CuIr7 (Fm-3m), -2% biaxial strain in the (001) plane
functional: CHGNet 0.3.0 (machine-learned potential)
energy relative to the unstrained cell: 12.49 meV/atom
mean in-plane stress, positive in tension: -7.042 GPa

titanium trisulphide (P21/m), under +3% shear between [010] and [001]
functional: rev-vdW-DF2
energy relative to the unstrained cell: 1.119 meV/atom
shear stress: 0.652 GPa

In2Ga5PSb6 (R3m), [0001] axis strained uniaxially by +1.2%
functional: N12
energy relative to the unstrained cell: 1.105 meV/atom
uniaxial stress, positive in tension: 1.094 GPa

Ru5Rh (C2/m), +2.4% biaxial strain parallel to (001), zero out-of-plane strain
functional: DFT (r2SCAN)
remark: doubtful
energy relative to the unstrained cell: 35.26 meV/atom

AgTeS2 (Pmn21), +2% biaxial strain parallel to (010), zero out-of-plane strain
functional: DFT (PBEsol)
energy relative to the unstrained cell: 3.550 meV/atom
mean in-plane stress, positive in tension: 1.174 GPa

CaAg2Ge2 (I4/mmm), biaxial ε_∥ = +1.5%, (001) plane
functional: PET-OMAD-S (machine-learned potential)
energy relative to the unstrained cell: 2.802 meV/atom
mean in-plane stress, positive in tension: 1.361 GPa

SrGaSiH (P3m1), biaxial ε_∥ = -1.2%, (10-10) plane
functional: DFT (r2SCAN)
energy relative to the unstrained cell: 2.202 meV/atom
mean in-plane stress, positive in tension: -1.527 GPa

CdHg4SeTe4 (Imm2), biaxial ε_∥ = -1%, (001) plane
functional: DFT (PBEsol)
energy relative to the unstrained cell: 0.829 meV/atom
mean in-plane stress, positive in tension: -0.403 GPa

Ga5AlAs4Sb2 (P3m1), +2.4% biaxial strain parallel to (0001), zero out-of-plane strain
functional: PET-OMat-S (machine-learned potential)
energy relative to the unstrained cell: 11.89 meV/atom
mean in-plane stress, positive in tension: 2.870 GPa

FeMn3Ni3 (R3m), [0001] axis strained uniaxially by +1.6%
functional: PET-MAD-S 1.6 (machine-learned potential)
energy relative to the unstrained cell: 3.630 meV/atom
uniaxial stress, positive in tension: 6.862 GPa

SnGe2SiO8 (Cmmm), under uniaxial strain of +1.6% in the [010] direction, other dimensions fixed
functional: rigid-ion Morse (force field)
energy relative to the unstrained cell: 3.378 meV/atom
uniaxial stress, positive in tension: 6.752 GPa

CaTi2O4-type magnesium aluminum oxide, biaxial ε_∥ = +1.2%, (001) plane
functional: PET-MAD-S 1.6 (machine-learned potential)
energy relative to the unstrained cell: 3.389 meV/atom
mean in-plane stress, positive in tension: 5.189 GPa

Al3B3N3SbP2 (P31m), +1.5% biaxial strain parallel to (0001), zero out-of-plane strain
functional: PET-OMat-S (machine-learned potential)
energy relative to the unstrained cell: 6.131 meV/atom
mean in-plane stress, positive in tension: 5.131 GPa

Hf5Ge3 (P63/mcm), -1% biaxial strain in the (0001) plane
functional: PET-OMat-S (machine-learned potential)
energy relative to the unstrained cell: 3.886 meV/atom
mean in-plane stress, positive in tension: -3.329 GPa

Hg4Zn3Se2Te5 (R3m), under +3% shear between [1-100] and [0001]
functional: BEEF-vdW
energy relative to the unstrained cell: 1.168 meV/atom
shear stress: 0.383 GPa

TaNbN (Cm), biaxial ε_∥ = +1.5%, (001) plane
functional: DFT (PBEsol)
remark: doubtful
energy relative to the unstrained cell: 8.150 meV/atom

ordered MoTe1.75Se0.25 (Cm), biaxial ε_∥ = -1.2%, (100) plane
functional: r2SCAN+rVV10
energy relative to the unstrained cell: 3.924 meV/atom
mean in-plane stress, positive in tension: -2.005 GPa

Ta3WB3 (R3m), +2.25% uniaxial strain along [0001]
functional: MACE-MPA-0 (machine-learned potential)
energy relative to the unstrained cell: 2.797 meV/atom
uniaxial stress, positive in tension: 3.253 GPa

Ta5Nb3 (P4/mmm), +1.5% biaxial strain in the (001) plane
functional: SOGGA
remark: doubtful
energy relative to the unstrained cell: 6.273 meV/atom

Li12As2BiP (Imm2), [010] axis strained uniaxially by -2.4%
functional: DFT (PBEsol)
energy relative to the unstrained cell: 2.880 meV/atom
uniaxial stress, positive in tension: -2.334 GPa

Ag4Tl4S6TeSe (P1), [001] axis strained uniaxially by +1.2%
functional: DFT (r2SCAN)
energy relative to the unstrained cell: 0.444 meV/atom
uniaxial stress, positive in tension: 0.449 GPa

Sn3Ge2Si7 (P3m1), +2% biaxial strain parallel to (11-20), zero out-of-plane strain
functional: GFN1-xTB (tight binding)
energy relative to the unstrained cell: 9.518 meV/atom
mean in-plane stress, positive in tension: 2.944 GPa

CdCu7O8 (P3m1), biaxial ε_∥ = -0.5%, (0001) plane
functional: PET-OMat-S (machine-learned potential)
energy relative to the unstrained cell: 0.283 meV/atom
mean in-plane stress, positive in tension: -0.750 GPa

CoRh3Bi4P4 (P1), -3% biaxial strain parallel to (100), zero out-of-plane strain
functional: DFT (PBEsol)
energy relative to the unstrained cell: 34.23 meV/atom
mean in-plane stress, positive in tension: -10.31 GPa

BaRh3Zn2 (P6/mmm), biaxial ε_∥ = -3.6%, (0001) plane
functional: vdW-DF-C09
energy relative to the unstrained cell: 34.83 meV/atom
mean in-plane stress, positive in tension: -9.438 GPa

Sc2BC2 (I4/mmm), -0.75% biaxial strain in the (001) plane
functional: MACE-MPA-0 (machine-learned potential)
energy relative to the unstrained cell: 1.652 meV/atom
mean in-plane stress, positive in tension: -3.070 GPa

SmAg2Ge2 (I4/mmm), biaxial ε_∥ = +2%, (001) plane
functional: MACE-MPA-0 (machine-learned potential)
energy relative to the unstrained cell: 5.867 meV/atom
mean in-plane stress, positive in tension: 2.233 GPa

InAl3As3P (Amm2), under +1.5% shear between [100] and [001]
functional: GFN1-xTB (tight binding)
remark: doubtful: the cells may differ in a second way, such as a distortion that only some of them made, so their differences needn't come from the stated change
energy relative to the unstrained cell: -5.223 meV/atom
shear stress: -0.283 GPa

SrMg4O5 (C2/m), +4.5% biaxial strain parallel to (001), zero out-of-plane strain
functional: PET-OMat-S (machine-learned potential)
energy relative to the unstrained cell: 36.66 meV/atom
mean in-plane stress, positive in tension: 9.968 GPa

CdSn5O6, sheet, -0.8% biaxial strain in its plane
functional: SevenNet-0 (machine-learned potential)
energy relative to the unstrained cell: 0.922 meV/atom
mean in-plane stress, positive in tension: -0.482 N/m

In2Al6As6BiSb (Cm), under +4.5% shear between [100] and [010]
functional: DFT (r2SCAN)
energy relative to the unstrained cell: 4.745 meV/atom
shear stress: 1.291 GPa

Ti4Mn2Rh4Au2Al3Ga (Fmm2), [010] axis strained uniaxially by -3%
functional: PET-OMAD-S (machine-learned potential)
energy relative to the unstrained cell: 7.801 meV/atom
uniaxial stress, positive in tension: -5.615 GPa